First-principles data

cadmium manganese indium telluride (Cd₄MnIn₂Te₈) (I4̄m2); r2SCAN+rVV10; volume: 34.3 Å³ per atom
Li2HfTeO6 (R3); r2SCAN+rVV10; volume: 10.5 Å³ per atom
sodium erbium yttrium bromide (Na₂₄Er₇YBr₄₈) (P1̄); r2SCAN+rVV10; volume: 28.4 Å³ per atom
ZrCoGa intermetallic (P6̄2m); r2SCAN+rVV10; volume: 15.3 Å³ per atom
barium strontium titanium oxide (BaSr₃Ti₄O₁₂) (P4/mmm); r2SCAN+rVV10; volume: 12.0 Å³ per atom
ScSCl (Pmmn); optB86b-vdW; volume: 22.9 Å³ per atom
thorium iron germanide (ThFe₂Ge₂) (I4/mmm); DFT-r2SCAN; volume: 17.6 Å³ per atom
CaAlBi (P4/nmm); r2SCAN+rVV10; volume: 27.4 Å³ per atom